Computed values

Compound & System & Method & Result \\
\hline
gaseous Pt(HCOO)Cl(CO)2 & - & ωB97X-D3(BJ) & permanent electric dipole moment (μ) 2.50 D \\
gaseous InH2(PH3) & name: dihydrido(phosphine)indium & ωB97M-V without VV10//ωB97X-D3(BJ) & magnitude of the dipole moment 3.52 D \\
gaseous Cu(C4H2Cl6N3)2 (C4H2Cl6N3 has SMILES N=C(N=C([NH-])C(Cl)(Cl)Cl)C(Cl)(Cl)Cl) & from the crystal with space group P-1, 1 formula unit per primitive cell & rev-vdW-DF2 & net dipole moment 0.02 D; lowest harmonic vibrational wavenumber 6 cm^-1; average copper–nitrogen bond length 1.942 Å \\
gaseous ZrCpMe3 & - & PBE0-D3(BJ) & molecular dipole 1.08 D; E(HOMO) -7.04 eV; calculated frontier orbital energy gap 6.19 eV; E_ZPVE 488.2 kJ/mol; entropy at 298 K and standard pressure 486 J/(mol K); harmonic wavenumber of the strongest infrared band 822 cm^-1 \\
gaseous BH3 & - & PBE0-D3(BJ) & molecular dipole 0.00 D; E(HOMO) -9.92 eV; calculated frontier orbital energy gap 7.94 eV; E_ZPVE 68.6 kJ/mol; entropy at 298 K and standard pressure 188 J/(mol K); harmonic wavenumber of the strongest infrared band 2695 cm^-1 \\
gaseous Hf(OSiH2OSiH2(cyclo[CHCHCHCHCH]))(CH3O)3 & - & ωB97X-D3(BJ) & permanent electric dipole moment (μ) 2.24 D \\
an isolated pair of neutral Cl and Co atoms & lowest electronic state found, positive if the Co end is positive & scalar-relativistic r2SCAN & dipole moment with the atoms 1.8 Å apart 3.46 D \\
gaseous SnH2Br2 & - & PBE0-D3(BJ) & molecular dipole 2.19 D; E(HOMO) -8.44 eV; calculated frontier orbital energy gap 6.66 eV; E_ZPVE 40.3 kJ/mol; entropy at 298 K and standard pressure 335 J/(mol K); harmonic wavenumber of the strongest infrared band 620 cm^-1 \\